clean InP(110), reaction Te (adatom) + P (top layer) → Te (top layer) + P (adatom) (incorporation of an adatom), 1.47 nm² cell by r²SCAN+rVV10 → mean Te–host bond length (Te as an adatom) 3.01 Å, ⟨r⟩ of the Te–host bonds with Te embedded in the topmost layer 2.91 Å
reaction Hf(HN(CH3)2)(N(CH3)2)2N* → Hf(N(CH3)2)2N* + HN(CH3)2* on Hf/N-terminated HfN(100) by rev-vdW-DF2 (remark: this method puts whole depositions too far uphill) → ΔE_rxn (species adsorbed separately) 0.12 eV
alpha-Al2O3, vacancy–silicon defect pair (VAl–SiAl), charge 0, C3 symmetry by r2SCAN meta-GGA → interatomic distance d_Si–O from the defect Si, averaged over 3 adjacent O atoms 1.758 Å, total spin magnetic moment 2 Bohr magnetons
HCOOH* → CHOH* + O* on Ru(0001) already carrying 2.0 × 10¹⁴ CH2CHCHCH2/cm², 1.02 nm² cell by r²SCAN+rVV10//rev-vdW-DF2 (remark: the same calculation in rev-vdW-DF2 missed its lab check on clean surfaces' barriers; any barrier to entering the layer is left out) → ETS relative to the gas-phase reactant -0.21 eV
polar orthorhombic Hf0.5Zr0.5O2 (space group Pca2_1) with 3.12% of the cations replaced by Si and 3.12% by Ce, stress-free, one quasi-random Hf15Zr15SiCeO64 cell, single domain, axis 1 the long one and 3 along the polarization as counted from fluorite by r²SCAN+rVV10 (remark: not checked against measurements) → piezoelectric coefficient d33 -2.1 pm/V, piezoelectric coefficient d31 -2.2 pm/V, piezoelectric coefficient d32 -2.6 pm/V, piezoelectric coefficient d15 -1.6 pm/V, piezoelectric coefficient d24 8.4 pm/V, effective piezoelectric coefficient d33,f of a clamped film along c -3.74 pm/V
Ga replacing Hf near the interface of an amorphous HfO2 layer on amorphous InGaZnO4, 0.6 Å into the amorphous HfO2 from interface 2, at a site bonded to 8 O by HISS (remark: one site in one model; a metastable level in HSE06; the same calculation in HSE06 missed its lab check) → (0/-1) charge transition level above the VBM of amorphous InGaZnO4 1.81 eV
O-deficient orthorhombic Pca2_1 ZrO2 with uncompensated vacancies on 3.12% of the O sites, (111) film at +2% biaxial strain, Zr32O62 cell, uniform polarization reversal with oxygen crossing the cation planes, through Pbcm by r2SCAN meta-GGA (remark: not checked against measurements) → ferroelectric switching energy barrier 152.4 meV per formula unit, energy difference between the reversed and initial states at fixed dopant positions 4.4 meV per formula unit, spontaneous polarisation along c, taken as half the switched charge 70.5 μC/cm2
diamond cubic Si [Fd-3m], Sn on Si's site next to interstitial C, net spin 0 μB at charge 0 and 1 μB at charge -1 by HISS (remark: such values missed their lab check) → relaxation energy in charge state 0, from the equilibrium geometry of charge state -1 0.12 eV, Huang–Rhys factor S for relaxation in charge state 0 from the geometry of charge state -1 5.0, energy of the effective phonon mode at charge 0, 1D configuration coordinate for the 0/-1 transition 24 meV, relaxation energy in charge state -1, from the equilibrium geometry of charge state 0 0.09 eV, Huang–Rhys factor S for relaxation in charge state -1 from the geometry of charge state 0 4.3, energy of the effective phonon mode at charge -1, 1D configuration coordinate for the 0/-1 transition 21 meV
single adsorbed manganese atom on (111)-oriented silver strained 1.5% in biaxial tension by DFT (PBEsol) (remark: the same calculation in r2SCAN+rVV10 missed its lab check on metal adatoms) → E_ads (vs. isolated atom, negative = bound) -2.307 eV
amorphous SiO2 with one OH group to six Si (modelled as Si36O75H6), one NO molecule, at one cell's bottleneck, centred 1.18 Å from the nearest atom of the undisturbed glass, closest contact O to H 2.03 Å, at the transition state by r²SCAN+rVV10 (remark: the glass is a bond-switching model; the search can miss sites where the gas takes an electron or reacts; what the saddle joins is unconfirmed; the top is approximate, as no saddle converged) → net Bader charge on the molecule -0.04 e, retained fraction of the free molecule's spin moment, m/m_free 0.97, bond distance within the molecule 1.171 Å, maximum atomic displacement of the glass 2.95 Å, strain energy stored in the glass 0.64 eV
transition state of chlorine in-diffusion at the silicon-terminated PtSi(011) surface, axes b < a < c, 1.3 Cl atoms/nm², between its most stable site on the surface and that 2.37 to 4.73 Å deep by rev-vdW-DF2 (remark: the saddle leads to a state with a displaced host atom) → maximal displacement magnitude among host atoms 1.89 Å, host strain energy E_strain 5.34 eV
SiO2(101) (α-cristobalite, 4.9 single silanols/nm²), band of the Si-O stretch of O bonded to Ga and Si (one mode per cell) at the reacting site after the step O-SiMe3* + GaMe3 → O-GaMe2* + SiMe4 (earlier: SiMe3(NMe2) binds at O-H and loses NMe2 as HNMe2), 1.6 nm² cell by rev-vdW-DF2 (remark: not checked against measurements; the product may have lower forms) → integrated IR absorption intensity per cell, polarised along the surface normal 160 km/mol
bare WC(0001), ending in W, ordered monolayer of the thiol C6H6S (R-SH → RS* + ½ H2, R = phenyl), 3.9 molecules per nm², 2 per cell by rev-vdW-DF2 (remark: this kind of calculation missed its lab check; such tilts were far too large; a ring has leant over, and binds through its carbons) → average tilt of the tails away from the perpendicular to the surface 39.5 °
bare Ge(100), with buckled dimers (p(2×2)), intact adsorbed AlMe2Cl, coverage 0.78 per nm² by r²SCAN on r²SCAN+rVV10 geometries (remark: at best metastable, as a reacted form is lower) → adsorption-induced vacuum level shift ΔE_vac (relative to the surface without adsorbate) 0.10 eV
Ni2Si [Pnma, no. 62], tin interstitial defect (Sn_i) by r2SCAN meta-GGA (remark: not checked against measurements; it pushes an atom of Si off its site) → solution energy of Sn relative to bulk Sn 5.16 eV
a-HfO2/a-InGa3Zn2O8 stack, Al on Ga's site with added H (charge +1; 1.4 Å into the amorphous InGa3Zn2O8 from the interface; nearest its centre are Al at 1.6 Å, H at 1.6 Å and O at 1.8 Å) in a stack by PBEsol on HSE06 geometries (remark: atoms' shifts narrowly missed their lab check; one small model of the interface) → initial-state O 1s XPS shift produced by the defect at a single atomic site 1.8 Å from its center 0.04 eV, defect-induced O 1s BE shift without final-state effects (one atom 2.0 Å from the defect center, lower signed value of the 2 site types there) 0.09 eV, initial-state ΔBE(O 1s) due to the defect (single atom, higher ΔBE of 2 site types 2.0 Å from defect center) 1.31 eV, initial-state O 1s XPS shift produced by the defect at a single atomic site 2.2 Å from its center 0.05 eV, initial-state Zn 2p XPS shift produced by the defect at a single atomic site 2.5 Å from its center 0.37 eV, initial-state O 1s XPS shift produced by the defect at a single atomic site 2.8 Å from its center 0.80 eV
hexagonal 4H-SiC(0001) with one OH per top-layer Si, ordered monolayer of the silanetriol C4H12O3Si (O-H* + R-Si(OH)3 → O-Si(OH)2R* + H2O, R = butyl), 4.88 molecules per nm², 2 per cell by rev-vdW-DF2 (remark: this kind of calculation missed its lab check; on the hexagonally stacked one of this polytype's two terraces; such changes were mostly too negative; the silanes aren't cross-linked; the uncoated slab has two close forms, which differ in work function) → WF shift vs. uncoated substrate (flat-band vacuum-level step) -0.29 eV
non-crystalline GeSe2, one Ne atom by r²SCAN+rVV10 (remark: not checked against measurements; a learned potential made the glass; in some cells the top is approximate, as no saddle converged) → median permeation barrier over 5 cells (highest point on the lowest-barrier path through the glass, relative to the free gas) 0.31 eV, permeation activation energy EP including zero-point energy (highest point of the easiest path across the glass, gas-phase reference, 5-cell median) 0.34 eV, diffusion energy barrier ΔE_diff (top of the easiest pathway through the glass, with the lowest-energy site as zero), median value for 5 cells 0.44 eV, diffusion activation barrier ED with zero-point vibrational energy (deepest well to the highest point on the easiest path through the amorphous matrix, median for 5 cells) 0.45 eV
O vacancy near the interface of SiO2 on both polar faces of 4H-SiC, 3.1 Å into the amorphous SiO2 from interface 1, the Si face, (0001), of 4H-SiC against SiO2, total charge +1, reaction: Si-H-Si → Si-Si + H on a nearby anion by HSE06 + transition-state theory with a kT/h prefactor (remark: one path at one site in one model; not checked against measurements) → log10(k_forward [s⁻¹]), ZPE included, at 125 °C -16.3, log10(k_forward [s⁻¹]), ZPE included, at 400 °C -4.1, log10 of the reverse-reaction rate per second with zero-point vibrational energy correction, 125 °C -12.9, log10 of the reverse-reaction rate per second with zero-point vibrational energy correction, 400 °C -2.1
amorphous In-Zn-O with In:Zn = 2:1, O atom (bonded to 3 In and 1 Zn; 3.84 Å from the defect) at interstitial H (charge -1; as a hydroxyl; nearest metals Zn at 2.5 Å, Zn at 2.6 Å, Zn at 2.6 Å, In at 2.7 Å and In at 2.8 Å) by r2SCAN meta-GGA (remark: not checked against measurements; a learned potential made the glass; it may ionize in a larger cell; metals trap two of the electrons, and in HSE06 such forms are almost never as stable as charge +1; without the cell's charged background, about 0.2 eV higher per unit of positive charge; with the core hole its sign may differ) → initial-state O 1s core-level binding energy shift relative to the O average in the defect-free film 0.47 eV, initial-state ΔBE(O 1s) vs. the same atom without the defect 0.14 eV
the aqueous conversion of [Hf(C6H4O2)2(OH)2]²⁻ (distorted octahedral, singlet, ligand bound by 4 phenolic O) to [Hf(C6H4O2)(C6H5O2)(OH)3]²⁻ (octahedral, singlet, ligand bound by 3 phenolic O, protonated at phenolic O), balanced by liquid water; ligand, in any protonation state: catecholate by ωB97M-V/SMD//B3LYP-D4 with no outer waters (remark: not checked against measurements) → standard Gibbs free energy change at 25 °C 17.4 kJ mol⁻¹
added boron atom in amorphous Ti60Ni40, mean over cells, without zero-point energy by RPBE on rescaled r²SCAN geometries (remark: not checked against measurements; a site's energy may be too low, if the glass itself settled; a most stable site has a host atom moved to another place, and a lower one may have been missed; the chain of hops may not join up in DFT; a learned potential made the glass) → activation energy for diffusion Qd 1.59 eV
Si(001)–Si4O5N2 interface, regular Si-Si bond with added 2 H (charge +2; 0.6 Å into the Si from the interface; nearest its centre are H at 0.7 Å, Si at 1.3 Å and O at 2.2 Å) in a stack by PBEsol on HSE06 geometries (remark: atoms' shifts narrowly missed their lab check; one small model of the interface) → initial-state O 1s XPS shift produced by the defect at a single atomic site 5.3 Å from its center 0.81 eV, initial-state Si 2p XPS shift produced by the defect at a single atomic site 5.7 Å from its center 1.21 eV
SiO2/GaN (polar faces), N atom (bonded to 1 Si at 1.70 Å and 3 Ga at 2.03 to 2.08 Å; bonded to the added Si; 1.3 Å into the GaN from the interface at the Ga face (0001) of GaN) at a Ga dangling bond (backed by three N) with Si in place of the Ga (charge +2; 1.3 Å into the GaN from the interface at the Ga face (0001) of GaN) in a stack by HSE06 hybrid DFT (remark: one small model of the interface) → ground-state IAO charge of N -0.92 e
single Bi atom inserted into an amorphous SiN:H network with 20 at.% H, mean over cells' lowest sites by r²SCAN+rVV10 on r²SCAN geometries (remark: not checked against measurements; the glass is a bond-switching model; the guest binds to a flaw of the glass in some cells) → transition level ε(+3/+2) measured from the VBM 0.40 eV, transition level ε(+2/+1) measured from the VBM 0.95 eV, transition level ε(+1/0) measured from the VBM 1.54 eV, transition level ε(0/-1) measured from the VBM 2.20 eV
ZrN(100) surface carrying 1.2 adsorbed iodine atoms per nm², with no adsorbates beforehand, 0.84 nm² cell by r²SCAN+rVV10 (remark: from a provisional projection) → average ICOHP of the I-Zr bonds for added I coordinated to 1 Zr -3.18 eV, ⟨ICOBI⟩(I–Zr), added I, CN_Zr = 1 0.63
ligand-exchange pathway from RuCl4 + SiH2Cl2 to RuHCl3 + SiHCl3 in the gas phase by ωB97X-D3(BJ) → d(Si–Cl) of the new bond in the second product 2.03 Å, Mayer bond order (MBO) of the newly formed Si–Cl bond in the second product 1.22, Hirshfeld (stockholder) charge on the second product's Si atom 0.35 e
cubic Y2O3 [Ia-3], Ge on Y's site next to interstitial H, charge +1, spin 1/2, on the Y site with 6 O at a mean 2.28 Å, about C1 symmetry, nucleus: O with 1 H at 0.98 Å and 3 Y at 2.25 to 2.38 Å, 3.07 Å from the atom with the most spin by HSE06 hybrid DFT (remark: this charge is never the stable one) → isotropic ¹⁷O hyperfine constant A_iso -34.7 MHz, A_dip(¹⁷O) (A∥ = A_iso + 2A_dip) -10.8 MHz, ¹⁷O quadrupole coupling constant -7.32 MHz, quadrupolar asymmetry parameter ηQ 0.04, Voronoi atomic spin population ρ 0.059 electrons, s-orbital spin population in the atom's PAW sphere 0.004 electrons
InAs (111)B (clean, 2x2 reconstruction), reaction PH2C(CH3)3(g) → PHC(CH3)3* + H* (dissociative adsorption) at two atoms of one trimer (bare As and bare As), 1.92 nm² cell by HSE06-D3(BJ)//r²SCAN+rVV10 (remark: r2SCAN+rVV10 missed its lab check on barriers; a lower path may exist) → activation energy from the adsorbed state 1.44 eV, transition state energy with respect to the isolated reactants 0.84 eV, reverse activation energy 1.38 eV, energetic span δE, max(Ej − Ei) with state j after state i 1.44 eV
aqueous conversion of [Hf(C4H3O5)(OH)(H2O)3] (distorted capped octahedral, singlet, ligand bound by 1 alcohol O and 2 carboxyl O) to [Hf(C4H4O5)(OH)2(H2O)2] (pentagonal bipyramidal, singlet, ligand bound by 1 alcohol OH and 2 carboxyl O, protonated at coordinated alcohol O), balanced by liquid water; ligand, in any protonation state: L-malate by PBE0-D3(BJ)/SMD//B3LYP-D4 with no outer waters (remark: not checked against measurements) → standard Gibbs free energy change at 25 °C -4.8 kJ mol⁻¹
hydroxylated (-111) surface of monoclinic HfO2 with 2.3 terminal OH/nm² and 2.3 bridging OH/nm², band of the antisymmetric Hf-O stretch of O bonded to three Hf and Mo (mixed with the antisymmetric Mo-F stretch of F bonded to Hf and Mo; the lower in wavenumber of 2 such; one mode per cell) at the reacting site after the step O-H* + MoF6 → O-MoF5* + HF, 1.3 nm² cell by rev-vdW-DF2 (remark: other bonds also changed, which the equation doesn't show; the product may have lower forms) → average bond length for the stretching mode 2.482 Å
isolated Cr adatom on the clean (001) surface of tetragonal β-Mo2N-type W2N by rev-vdW-DF2 (remark: the adatom is metastable, as it's lower once it enters or rearranges the surface; the surface is metastable, as it has a lower form) → adatom–W bond length (shortest) at the most stable site 2.73 Å, height above the topmost atom of the clean surface at the most stable adsorption site 1.52 Å, Bader partial charge at the energetically preferred site 0.23 e, absolute value of the Hirshfeld-projected spin moment on the adatom, most stable site 3.79 Bohr magnetons